Within PET-OMat-S (machine-learned potential), ordered Pt₂Al₁.₅In₁.₅ (space group Cm) is found to have an E_form of -0.69 eV atom⁻¹. Sr4As2ClBr (space group P2/m) was studied in GGA-PBEsol, where its compression modulus equals 31 GPa. A ruthenium-for-iron substitution (next to 1 Co, 10 Fe and 3 Pd) in Fe₆CoPd (space group R-3m) (substitution level 1/24) was studied in GGA-PBEsol, where its cell length a equals 4.051 Å, its c equals 19.91 Å, its mean distance between the dopant and its 14 nearest neighbours equals 2.688 Å and its atomic volume change ΔΩ/Ω_0 equals 0.568 %. Within PET-MAD-S 1.6 (machine-learned potential), a neutral nitrogen monovacancy (site 3 of 4) in HfTi₅N₆ (space group P4/mmm) (supercell size: 48 atoms, reference: pure elements) is found to have an E_form of 2.63 eV. A neutral tellurium monovacancy (site 2 of 2) in Pt₃SeS₃Te₂ (space group P3m1) (supercell size: 36 atoms, reference: pure elements) was studied in SG4 (remark: doubtful: it includes the strain energy of another functional's geometry), where its E_form equals 1.65 eV. Pb₂CdSSe₂ (space group C2) was studied in HSE06 hybrid DFT, where its V/N equals 26.3 Å³ per atom. Within HSE06 hybrid DFT, a (11-20) film of Mg4Pt2GaGe (about 11 Å thick (on the ordered crystal's own axes)) is found to have a calculated band gap of 0.00 eV. Within r2SCAN meta-GGA, americium(III) oxychloride (space group P4/nmm) (remark: doubtful) is found to have a density of states within about 0.4 eV of the Fermi energy of 0.823 states/eV per atom and a spin polarization near the Fermi level of 100 %. BaSbAs (space group P3m1) was studied in rVV10, where its density of states within about 0.4 eV of the Fermi energy equals 0.315 states/eV per atom. The (10-10) surface plane of Mg₃Rh₂NiIn₃ (space group P-62m) (13.1 Å thick film) was studied in HSE06 hybrid DFT, where its calculated band gap equals 0.00 eV. Within r2SCAN meta-GGA, MnW₃Fe₂B₄ (space group Amm2) is found to have a calculated band gap of 0.00 eV. Within PET-MAD-S 1.6 (machine-learned potential), Sr2PdAg (space group Fm-3m) is found to have a compression modulus of 42 GPa.